Calculated properties

| Crystal | Space group | Case | expt. | Theory | Remark | Result |
|---|---|---|---|---|---|---|
| CdPb2O2I2 | C2/m, #12 | nanosheet, layer count 2 | - | r2SCAN+rVV10 | - | ionization energy 5.81 eV |
| Ag2HgO4 | I41/a | neutral Ag vacancy, 28-atom cell | - | optB88-vdW | - | calculated widest gap near the Fermi level 0.333 eV; calculated gap between filled and empty levels 0.000 eV |
| PtNi2Cu5 | I4/mmm | (100) surface, 9.0 Å film | - | EAM (force field) | - | surface energy 1.88 J/m² |
| GaInSSe | C2/m, #12 | As_S center, 1 out of 6 | - | DD-RSH-CAM | doubtful | net spin moment of the cell 0.500 μB; largest spin moment on one atom 0.164 μB |
| bismuth(III) sulfide | P-1, #2 | Mg_Bi center (site 2 of 3), 1 out of 12 | undoped Bi2S3 (phase not stated): band gap 1.3 eV (direct, approximate) | OFR2 | - | calculated widest gap near the Fermi level 0.975 eV; calculated gap between filled and empty levels 0.000 eV |
| AlPdZr2(110) | P4/mmm, #123 | thickness t = 6.4 Å | - | MACE-MPA-0 (machine-learned potential) | - | surface energy 1.60 J/m² |
| HfTi2MoN4 | P-3m1 | (11-20) surface, 4.4 Å film | - | r2SCAN | - | work function 3.47 eV |
| TaRhP | Pnma | (001) surface, 7.1 Å film | - | HSE06 | doubtful | work function 4.16 eV |
| AgAlO2 | I-42d | (110) surface, 7.0 Å film | - | LDA | - | electron affinity 4.83 eV |
| BiZr6Sb | Pm-3, #200 | Bi_Sb^{×} center, 32-atom supercell, elemental reference states | - | LDA | doubtful: it includes the strain energy of another functional's geometry | formation energy 0.60 eV |
| Al3Cu3Pt4(11-20) | P3m1, #156 | thickness t = 4.2 Å | - | WC | doubtful | density of states within about 0.2 eV of the Fermi level 0.381 states/eV per atom |
| Zn2IrSr | R3m, #160 | - | - | BEEF-vdW | doubtful | density of states within about 0.4 eV of the Fermi level 0.455 states/eV per atom |
| indium bismuthide | P-6m2, #187 | - | - | LDA | doubtful: it includes the strain energy of another functional's geometry | formation energy 0.07 eV per atom |
| hcp barium(0001) | - | thickness t = 3.6 Å | Ba (Im-3m): work function 2.48 eV (polycrystal, photoelectric) | HSE06 | - | work function 2.09 eV |
| Si3Ge2Sn | P1, #1 | Vac_Ge^{×} center (next to 2 Ge and 2 Si), 48-atom supercell, elemental reference states | - | HSE06 | doubtful: it includes the strain energy of another functional's geometry | formation energy 1.57 eV |
| In2AuPd8(001) | Immm, #71 | thickness t = 12.0 Å | - | PBEsol | - | work function 4.83 eV |
| MoTaGe2Si2 | Amm2, #38 | - | - | PET-OMAD-S (machine-learned potential) | - | volume 14.6 Å³ per atom |
| Au2RbPSe4(010) | I222, #23 | thickness t = 8.0 Å | - | HISS | doubtful: it includes the strain energy of another functional's geometry | surface energy 0.08 J/m² |
| VLa2AsO8 | I-4m2, #119 | - | - | PBEsol | - | formation energy -2.71 eV per atom |
| Al4ZnGeN6 | Cm, #8 | Vac_N^{×} center (site 3 of 4), 36-atom supercell, elemental reference states | - | r2SCAN | - | formation energy 4.27 eV |
| PbCdBr2I2 | C2/m | - | - | PET-MAD-S 1.6+D3(BJ) (machine-learned potential) | - | lowest optical phonon at the zone centre (negative if imaginary) 32.12 cm⁻¹ |
| Al3Sc5 | P4/mmm, #123 | - | - | PBEsol | - | lowest optical phonon at the zone centre (negative if imaginary) 95.27 cm⁻¹ |
| IrGe4 | Ccce | (001) surface, 11.4 Å film | - | vdW-DF3-opt1 | - | density of states within about 0.2 eV of the Fermi level 0.451 states/eV per atom |
| TiTa2Mo6 | P-31m | - | - | r2SCAN | - | volume 16.2 Å³ per atom |